Simulation summary

Calculations on ScNb(PO4)2(SO4) (space group Cc) with r2SCAN yield an electron DOS effective mass of 6.0 m_0, a conduction band effective density of states Nc at 300 K of 3.7e+20 per cm³, an energy separation to the next conduction band of 0.07 eV, a mh* of 4.9 m_0, a density of states effective mass of holes of 5.3 m_0 and an effective density of states at the valence band edge at 300 K of 3.1e+20 per cm³. With r2SCAN+rVV10, we obtain for Na6MnSe4 (space group P6_3mc) an electron DOS effective mass of 0.28 m_0, a conduction band effective density of states Nc at 300 K of 3.7e+18 per cm³, an energy difference from the first conduction band to the next with the same spin of 0.87 eV, a mh* of 4.4 m_0, a density of states effective mass of holes of 4.0 m_0 and an effective density of states at the valence band edge at 300 K of 2e+20 per cm³. With r2SCAN, we obtain for PbZr3O8 (space group I-42m) an electron DOS effective mass of 0.96 m_0, a conduction band effective density of states Nc at 300 K of 2.4e+19 per cm³, an energy separation to the next conduction band of 2.34 eV, a mh* of 4.0 m_0, a density of states effective mass of holes of 5.3 m_0 and an effective density of states at the valence band edge at 300 K of 3.1e+20 per cm³. With r2SCAN+rVV10, we obtain for Fr2NaTmCl6 (space group Fm-3m) an electron DOS effective mass of 3.8 m_0, a conduction band effective density of states Nc at 300 K of 1.8e+20 per cm³, an energy separation to the next conduction band of 0.00 eV, a mh* of 2.5 m_0, a density of states effective mass of holes of 9.5 m_0 and an effective density of states at the valence band edge at 300 K of 7.4e+20 per cm³. With r2SCAN, we obtain for LaAgAsF (space group P4/nmm) an electron DOS effective mass of 0.22 m_0, a conduction band effective density of states Nc at 300 K of 2.5e+18 per cm³, an energy separation to the next conduction band of 0.59 eV, a mh* of 0.32 m_0, a density of states effective mass of holes of 0.90 m_0 and an effective density of states at the valence band edge at 300 K of 2.2e+19 per cm³. Calculations on LaInBr4 (space group R-3m) with r2SCAN+rVV10 yield an electron DOS effective mass of 43 m_0, a conduction band effective density of states Nc at 300 K of 7.1e+21 per cm³, an energy separation to the next conduction band of 0.02 eV, a mh* of 2.7 m_0, a density of states effective mass of holes of 7.8 m_0 and an effective density of states at the valence band edge at 300 K of 5.4e+20 per cm³. Calculations on RbCdCrBr6 (space group P312) with r2SCAN+U+rVV10 yield an electron DOS effective mass of 7.9 m_0, a conduction band effective density of states Nc at 300 K of 5.6e+20 per cm³, an energy difference from the first conduction band to the next with the same spin of 0.02 eV, a separation between the spin-up and spin-down conduction band minima of 1.32 eV, a mh* of 6.6 m_0 and a density of states effective mass of holes of 18 m_0. Calculations on Ca4Mg3FeSi8O24 (space group P1) with r2SCAN+U yield an electron DOS effective mass of 6.0 m_0, a conduction band effective density of states Nc at 300 K of 3.7e+20 per cm³, an energy difference from the first conduction band to the next with the same spin of 0.02 eV, a separation between the spin-up and spin-down conduction band minima of 0.00 eV, a density of states effective mass of holes of 14 m_0 and an effective density of states at the valence band edge at 300 K of 1.2e+21 per cm³. Calculations on TlOs(SO4)2 (space group C2/m) with r2SCAN yield an electron DOS effective mass of 17 m_0, a conduction band effective density of states Nc at 300 K of 1.8e+21 per cm³, an energy difference from the first conduction band to the next with the same spin of 1.44 eV, a mh* of 11 m_0, a density of states effective mass of holes of 8.5 m_0 and an effective density of states at the valence band edge at 300 K of 6.2e+20 per cm³. With r2SCAN, we obtain for Na3PO2S2 (space group Pbca) an electron DOS effective mass of 0.50 m_0, a conduction band effective density of states Nc at 300 K of 8.9e+18 per cm³, an energy separation to the next conduction band of 0.35 eV, a mh* of 10 m_0, a density of states effective mass of holes of 9.4 m_0 and an effective density of states at the valence band edge at 300 K of 7.2e+20 per cm³. Calculations on Al2PuCmO6 (space group Cm) with r2SCAN yield an electron DOS effective mass of 6.2 m_0, a conduction band effective density of states Nc at 300 K of 3.9e+20 per cm³, an energy difference from the first conduction band to the next with the same spin of 0.01 eV, a separation between the spin-up and spin-down conduction band minima of 1.16 eV, a mh* of 5.3 m_0 and a density of states effective mass of holes of 3.7 m_0. With r2SCAN, we obtain for CaPu2Se4 (space group I-42d) an electron DOS effective mass of 10 m_0, a conduction band effective density of states Nc at 300 K of 7.9e+20 per cm³, an energy difference from the first conduction band to the next with the same spin of 0.00 eV, a separation between the spin-up and spin-down conduction band minima of 1.36 eV, a mh* of 8.0 m_0 and a density of states effective mass of holes of 6.4 m_0.